r2SCAN+rVV10 gives the band of the bend of SiH bonded to three Si (2 modes per cell) at the reacting site after the step GeH4(g) → GeH3* + H* (at an adatom and the nearest rest atom (bare Si and bare Si)) on clean Si(111)-2×2 with adatoms (1.5 nm² surface cell) (remark: not checked against measurements; this method's intensities are noisy on Si and Ge, and weak ones by twofold or more; the product may have lower forms) an IR intensity per cell with the field normal to the surface of 0.0 km/mol.
r²SCAN predicts that an In atom (neighbours O at 2.04, 2.09, 2.10, 2.18 and 2.26 Å; nearest metal In at 3.13 Å; 4.93 Å from the defect) at an O vacancy (charge +1; the missing O was bonded to 2 Ga and 1 Zn; nearest metals Ga at 1.8 Å, Ga at 2.0 Å, Zn at 2.5 Å, Zn at 3.1 Å and In at 3.3 Å) in amorphous phase of InGaZnO4 (270 K/ps quench) (remark: not checked against measurements; a learned potential made the glass; this method's Ga and In couplings were 30 to 70% too small in two measured radicals; the isotropic part lacks core polarization; this form is never the stable one in HSE06) has an A_iso(¹¹⁵In) of 75.3 MHz, a smallest-magnitude eigenvalue of the In-115 hyperfine matrix of 72.7 MHz, a middle eigenvalue of the In-115 hyperfine matrix (ordered by magnitude) of 73.1 MHz and a largest-magnitude eigenvalue of the In-115 hyperfine matrix of 80.2 MHz.
PBEsol on HSE06 geometries gives P on Si's site next to interstitial F in alpha-quartz SiO2 (space group P3221) (charge +1, spin 1/2, about C1 symmetry, nucleus: Si with 4 O at 1.59 to 1.68 Å, 1.68 Å from the atom with the most spin) (remark: HSE06, which gave the structure, may spread the hole too far; the isotropic part lacks core polarization) an isotropic part of the ²⁹Si hyperfine tensor of 19.9 MHz and a ²⁹Si anisotropic HFCC A_aniso (A∥ = A_iso + 2A_aniso) of -0.79 MHz.
HSE06 at r2SCAN's lattice predicts that a C_O-Nb_Hf pair in monoclinic hafnium dioxide (charge -1, at a 4-fold site of O, C1 symmetry, local vibrational mode: the only one, mainly a stretch of Nb-C) (remark: its lab check passed, but had no case like this) has a harmonic frequency of 933 cm-1.
r2SCAN molecular dynamics gives the recoil ejection of Re from the surface of uncovered Re(0001) substrate (single trajectory, 11.34 eV recoil of the topmost Re atom along the outward surface normal, 9 Re–Re bonds to the substrate, cell area 0.79 nm², T = 0 K) a change in potential energy ΔU at t = 167.72 fs of 9.85 eV, a change in potential energy ΔU at t = 215.72 fs of 10.05 eV and a change in potential energy ΔU at t = 275.72 fs of 10.42 eV.
ωB97M-V//ωB97X-D3(BJ) gives the gas-phase ion-pair formation e⁻ + Te(SiH3) → Te⁻ + SiH3⁺ + e⁻ (remark: not checked against measurements) a 0 K thermochemical threshold energy of 8.75 eV.
ωB97M-V//r2SCAN+rVV10 predicts that the reaction In* + 3 HCOOH(g) → In vacancy holding 3 H + In(HCOO)3(g) at a top In atom (originally bonded to 5 O) on bare bixbyite In2O3(111) (1.78 nm² cell) (remark: r2SCAN+rVV10 missed its lab check on which materials etch; the last uptake includes an O atom's return to its site) has a ΔE_overall per atom removed of -0.82 eV.
rev-vdW-DF2//r2SCAN+rVV10 predicts that the etch step *RuOCl2 + *Cl → RuOCl3(g) (the Ru is an adatom, and takes Cl from the terrace) on Ru(0001) whose terrace holds 6.0 Cl atoms per nm² (1.01 nm² supercell) (remark: not checked against measurements) has a reaction energy to the adsorbed products, before desorption of 0.13 eV and a reaction energy, final state the adsorbed product in its most stable form found of -0.25 eV.
r²SCAN gives zirconium oxide (space group P42/nmc) (tetragonal structure, in tension along [001], other stresses relaxed) a [100] lateral strain at a longitudinal tensile strain of 1% of -0.1 % and a [100] lateral strain at a longitudinal tensile strain of 2.5% of -0.2 %.
HSE gives the C_i defect in β-silicon nitride (net spin moment: 1 μB for charge +1, 2 μB for charge 0, metastable defect configuration for charge 0) a configuration-coordinate difference ΔQ between the q = +1 and q = 0 equilibrium geometries of 3.58 amu^½ Å and a max. atomic displacement, +1/0 of 0.57 Å.
transition-state theory on r2SCAN+rVV10 gives the reaction NMe2* → MeN=CH2* + H* (ligand's decomposition on a metal; following HNMe2 → NMe2* + H) on Ir(111) surface, no adsorbates or surface termination groups (1.02 nm² supercell) a common logarithm of the reaction rate constant over the barrier (s⁻¹) at T = 100 °C of 8.7, a common logarithm of the reaction rate constant over the barrier (s⁻¹) at T = 200 °C of 9.5, a common logarithm of the reaction rate constant over the barrier (s⁻¹) at T = 300 °C of 10.1 and a common logarithm of the reaction rate constant over the barrier (s⁻¹) at T = 400 °C of 10.5.
DLPNO-CCSD(T)/CBS//B3LYP-D4 plus ωB97M-V/SMD solvation predicts that B–N bond cleavage in B(OH)2-NHSiH3 (a cluster model of SiBN) by OH⁻ in aqueous solution (associative attack at 1 molar etchant, with 3 more water molecules included explicitly) (remark: this method missed its lab check) has a Gibbs free energy of the product complex relative to the separated reactants at 25 °C of -19.5 kJ mol⁻¹.
PBE0-D3(BJ) on r2SCAN+rVV10 geometries predicts that the reaction Si-H + NH3 → Si-NH2 + H2 of one molecule with one Si-H bond in hydrogenated amorphous silicon carbonitride (SiCN:H) with 21% H (modelled as Si46N32C26H28) (at one 1.49 Å bond picked for a low transition state, with the attacked Si bonded to 1 H and 3 C, and the leaving H to 1 Si) (remark: not checked against measurements; the glass is a bond-switching model; this glass's gap and easiest reactions may be those of defects) has a reactant complex energy with respect to the isolated molecule and the empty glass of -0.44 eV.
optB88-vdW//rev-vdW-DF2 gives the reaction AlBrI2* → AlI2* + Br* on Al-terminated Al3Ti(110) (remark: the same calculation in rev-vdW-DF2 missed its lab check) a reaction barrier measured from the adsorbed reactant of 0.08 eV and an apparent activation energy relative to the gas-phase reactant of -2.24 eV.
HSE06 + Boltzmann transport with a constant mean free path gives Os2P2Sr (space group I4/mmm) (DFT-r2SCAN optimised crystal structure) (remark: the same calculation in r2SCAN missed its lab check) an ordinary Hall coefficient for B ∥ a and ωcτ ≪ 1 at 295 K (RH < 0 for electrons) of 4.95 ×10⁻¹⁰ m³/C, an ordinary Hall resistivity per unit field ρH/B at 295 K for weak B along c (negative for electron-like conduction) of -5.70 ×10⁻¹⁰ m³/C and a directionally averaged low-field Hall coefficient R0 at T = 295 K of 1.40 ×10⁻¹⁰ m³/C.
rev-vdW-DF2 predicts that WHF5* on W(110) (remark: some starts fell apart, so it may be short-lived) has a shortest bond between an W atom of the adsorbate and an W atom of the surface of 2.76 Å, a closest F(ads)–W(surf) contact of 2.18 Å, a closest H(ads)–W(surf) contact of 1.90 Å, a longest W–F bond in the adsorbed species of 2.01 Å and an internal W-H bond length of the adsorbate of 1.84 Å.
HSE06-D3//r2SCAN+rVV10 predicts that SiCl4 adsorbed on GaN(0001), with OH on three in four of the top Ga atoms and H2O on the rest (coverage 0.95 per nm², reacted: split into SiOCl3 (with O from the surface, unbound) and Cl (on Ga), 1 Si-Cl bond opened) (remark: not checked against measurements; the slab has an unscreened polarization field; the surface is metastable, as it has a lower form; other products may be lower) has a reactive adsorption energy from the gas (negative if exothermic) of -1.82 eV.
r2SCAN on rescaled PBEsol geometries gives an isolated [10-10] nanowire with a diameter of 0.93 nm, made of cobalt (space group P63/mmc) (28 atoms in one repeat length) (remark: this method missed its lab check on elements' work functions) an electron work function of 4.35 eV.
r²SCAN predicts that the Ge_Zn defect in zinc(II) oxide (net charge +2 e) (remark: such values missed their lab check, which had only other elements) has an initial-state chemical shift of the Zn 2p binding energy with respect to the defect-free host, averaged over 12 atoms located 3.3 Å from the center of the defect of 1.05 eV.
scalar-relativistic LDA gives the H + Y system (two neutral atoms in free space) (head-on approach along the lowest potential curve found, at the stated c.m. energy) (remark: not checked against measurements) a distance of closest approach r0 at E = 1 eV of 1.248 Å, a distance of closest approach r0 at E = 3 eV of 1.158 Å, a distance of closest approach r0 at E = 10 eV of 0.972 Å, a distance of closest approach r0 at E = 30 eV of 0.752 Å, a distance of closest approach r0 at E = 100 eV of 0.517 Å and a distance of closest approach r0 at E = 300 eV of 0.3253 Å.
scalar-relativistic r2SCAN predicts that the Ca + Zn system (two neutral atoms in free space) (μ < 0 if Zn is δ−, lowest-energy electronic solution found) has a dipole at 0.2 Å internuclear separation of 0.84 D, a dipole at 0.25 Å internuclear separation of 0.85 D, a dipole at 0.3 Å internuclear separation of -0.06 D, a dipole at 0.35 Å internuclear separation of -1.84 D, a dipole at 0.4 Å internuclear separation of -4.15 D and a dipole at 0.45 Å internuclear separation of -5.99 D.
PBE0-D3(BJ)//ωB97X-D3(BJ) predicts that the gas-phase dissociative ionization e⁻ + Ru(allyl)Br(CO)2 → Ru(allyl)(CO)2 + Br⁺ + 2 e⁻ (remark: not checked against measurements) has a 0 K thermochemical threshold energy of 14.35 eV.
r2SCAN on PBEsol geometries gives randomly placed interstitial O atoms in Pd2Si (space group P-62m) (12.2 per 100 lattice sites) (remark: from only two cells; the lattice partly rebuilt itself on relaxing; a cell changed shape, which a film might not allow) an approximate percentage of the projected density of states at EF on Si atoms of 11 %, an approximate percentage of the projected density of states at EF on Pd atoms of 82 % and an approximate percentage of the projected density of states at EF on O atoms of 7 %.
r²SCAN gives O vacancy with 2 added F atoms near the amorphous HfO2/amorphous SiO2 interface (0.3 Å deep in a-HfO2, measured from interface 1) (remark: one site in one model; not checked against measurements) an interstitial-F binding energy (positive if bound) relative to 2 separate F_i 4.8 Å into amorphous SiO2, Fermi energy at the a-HfO2 CBM of 1.51 eV.
PBEsol on r2SCAN geometries gives slip by 1/3[-12-10] on (10-11) in Ti (space group P63/mmc) (remark: not checked against measurements) an unstable stacking-fault energy, relaxed only along the normal of 800 mJ/m².
r2SCAN-D4//ωB97X-D3(BJ) gives the dissociation of an isolated RuF2Cl2 molecule into RuFCl2 and F⁻ upon capture of a free electron (remark: not checked against measurements; a ground state's spin is unsure) a 0 K thermochemical threshold energy of 0.11 eV.
transition-state theory with Eckart tunneling on PBE0-D3(BJ)//ωB97X-D3(BJ) gives the gas-phase reaction Si(CH3)3(NHSi(CH3)3) + Si(NH2)4 → Si(CH3)3(NHSi(NH2)3) + Si(CH3)3(NH2) (second reactant: a molecular model of an amino group; surface modeled: silicon nitride) (remark: not checked against measurements) a decadic logarithm of the reaction rate constant in cm³ per molecule per second at 100 °C in the high-pressure limit of -37.5, a decadic logarithm of the reaction rate constant in cm³ per molecule per second at 200 °C in the high-pressure limit of -33.0, a decadic logarithm of the reaction rate constant in cm³ per molecule per second at 300 °C in the high-pressure limit of -30.1 and a decadic logarithm of the reaction rate constant in cm³ per molecule per second at 400 °C in the high-pressure limit of -28.1.
rev-vdW-DF2//r2SCAN+rVV10 predicts that Zr(NMe2)4 adsorbed on bare bixbyite Y2O3(111) (coverage 0.52 per nm², intact) (remark: not checked against measurements) has an adsorption energy, defined as E(adsorbate/surface) − E(surface) − E(free adsorbate) of -2.81 eV.
r2SCAN+rVV10 predicts that the etch step (*Ge)SiCl3 → *GeCl + SiCl2(g) (SiCl2 leaving; once the site has reacted with 2 Cl2) on Cl-covered Si0.5Ge0.5(100) surface (2×1, 1 Cl on each dimer atom) (at the Si that starts bonded to Cl at 2.07, Cl at 2.07, Cl at 2.08, Cl at 2.69 and Ge at 2.55 Å, whose 2.07 Å bond breaks, whose 2.55 Å bond breaks, 1.22 nm² cell) (remark: this method missed its lab check on barriers; includes the strain of a crowded layer; one random arrangement of the alloy) has a ΔE‡ of 1.16 eV.
ωB97M-V//ωB97X-D3(BJ) predicts that the gas-phase reaction Si(OCH3)3(CH2CH2CH3) + HOSiH2OSiH2OH → Si(OCH3)2(CH2CH2CH3)(OSiH2OSiH2OH) + CH3OH (second reactant: a molecular model of a pair of neighbouring silanols; surface modeled: silica) (remark: not checked against measurements; a proton relay through the neighboring OH wasn't searched, and can be far lower) has a ΔH‡(298 K) relative to separated reactants on the singlet surface of 51.9 kJ mol⁻¹.
r2SCAN+rVV10//rev-vdW-DF2 gives detachment of CH3NCH2 from surface-bound Mo(CH3NCH2), with both CH3NCH2 and Mo staying adsorbed, on Mo(111) (remark: the same calculation in rev-vdW-DF2 missed its lab check) a reaction barrier measured from the adsorbed reactant of 0.71 eV.
r²SCAN predicts that P-doped 3C-SiC (F-43m) with 3.7% of the Si sites substituted (1.8×10²¹ cm⁻³) (periodically doped with neutral impurities, r2SCAN cell parameters from before doping, excluding SOC) (remark: not checked against measurements) has a number of free electrons per dopant atom of 1.